First-principles data

Formula	Space group	Method	Optical dielectric constant (real part, 633 nm)	Imaginary permittivity ε″ at 633 nm
Ca2Pt2O7	Fd-3m	r²SCAN	4.8	0.88
CaMo$_{6}$Te$_{8}$	R$\bar{3}$, No. 148	r²SCAN+rVV10	19	11
Ca3Ag2Al4	C2/m	r²SCAN	-14	21
Zr$_{2}$Ni$_{9}$Al	P4/mmm, No. 123	r²SCAN	-5.4	36
BaYB$_{12}$	P4/mmm, No. 123	r²SCAN	4.6	1.0
ZrNb$_{14}$W	Cmmm, No. 65	r²SCAN	-2.9	18
ordered BaPd$_{2}$As$_{1.5}$P$_{0.5}$	P$\bar{4}$m2, No. 115	r²SCAN	-5.3	7.5
LaRhPt$_{2}$	R$\bar{3}$m, No. 166	r²SCAN	-4.9	27
ScTiAl$_{2}$	P4/mmm, No. 123	r²SCAN	0.82	20
TiMoB$_{2}$	Pmc2$_{1}$, No. 26	r²SCAN	3.4	25
La$_{4}$Ir$_{2}$Pt	I$\bar{4}$2d, No. 122	r²SCAN	0.16	12
Ni$_{5}$GaAs$_{2}$	Immm, No. 71	r²SCAN	-7.6	16